Calculated properties

Calculations on hexagonal LaAgO2 (P-6m2) with SevenNet-0 (machine-learned potential) yield an average volume per atom of 18.6 Å³/atom.

Calculations on orthorhombic ordered W0.75Mo0.25Ge0.25Si1.75 (Amm2) ((010) biaxial strain, ε = -1.5%) with GGA-PBE yield an average volume per atom of 13.6 Å³/atom.

Calculations on beta-GaAlO3 (C2/m) (-3% uniaxial strain along [010]) with GGA-PBE yield an average volume per atom of 10.3 Å³/atom.

Calculations on anti-CdI2-type Ti2O (P-3m1) (at 4 GPa) with GGA-PBEsol yield an average volume per atom of 11.7 Å³/atom.